Crystal  Space group  Method  Result
C2H12FFeN6O8S2  C2/c, #15  r²SCAN+rVV10  2p orbital population per F atom (occupied states) 5.7; occupied F 2p band center relative to the valence band maximum -4.38 eV
In2ZrBr2Cl4  C2/m, #12  r²SCAN+rVV10  5s orbital population per In atom (occupied states) 2.0; occupied In 5s band center relative to the valence band maximum -2.02 eV; 5p orbital population per In atom (occupied states) 0.7; 4d orbital population per Zr atom (occupied states) 2.4; 4p orbital population per Br atom (occupied states) 5.3; occupied Br 4p band center relative to the valence band maximum -2.14 eV
LiCuNp2O2Te2  P-4m2  DFT-r2SCAN  3d orbital population per Cu atom (occupied states) 9.9; occupied Cu 3d band center relative to the valence band maximum -2.48 eV; 6d orbital population per Np atom (occupied states) 1.5; occupied Np 6d band center relative to the valence band maximum -4.57 eV; 5f orbital population per Np atom (occupied states) 4.2; occupied Np 5f band center relative to the valence band maximum -0.36 eV
V3W6Mo  P-1, #2  DFT-r2SCAN  3d orbital population per V atom (occupied states) 3.9; V 3d-band center vs. EF (occupied states) -1.58 eV; 5d orbital population per W atom (occupied states) 5.0; W 5d-band center vs. EF (occupied states) -2.68 eV; 4d orbital population per Mo atom (occupied states) 5.2; Mo 4d-band center vs. EF (occupied states) -2.78 eV
Na2CeMgSe4  P2/m, #10  r²SCAN+rVV10  5d orbital population per Ce atom (occupied states) 2.2; 4f orbital population per Ce atom (occupied states) 1.0; occupied Ce 4f band center relative to the valence band maximum -0.60 eV; 4p orbital population per Se atom (occupied states) 4.9; occupied Se 4p band center relative to the valence band maximum -1.37 eV
Gd3InO6  Cmc21, #36  DFT-r2SCAN  5d orbital population per Gd atom (occupied states) 1.2; occupied Gd 5d band center relative to the valence band maximum -2.23 eV; 4f orbital population per Gd atom (occupied states) 7.1; occupied Gd 4f band center relative to the valence band maximum -2.06 eV; 5s orbital population per In atom (occupied states) 0.6; occupied In 5s band center relative to the valence band maximum -4.70 eV
Cs3TlMn2Br9  P-3m1, #164  r²SCAN+U+rVV10  5p orbital population per Cs atom (occupied states) 6.0; Cs 5p-band center vs. EF (occupied states) -7.35 eV; 6s orbital population per Tl atom (occupied states) 1.6; Tl 6s-band center vs. EF (occupied states) -4.43 eV; 6p orbital population per Tl atom (occupied states) 1.2; 3d orbital population per Mn atom (occupied states) 5.2
NiPSe  Pmn21, #31  DFT-r2SCAN  3p orbital population per P atom (occupied states) 3.4; P 3p-band center vs. EF (occupied states) -4.42 eV; 3d orbital population per Ni atom (occupied states) 8.7; Ni 3d-band center vs. EF (occupied states) -2.89 eV; 4p orbital population per Se atom (occupied states) 4.3; Se 4p-band center vs. EF (occupied states) -4.54 eV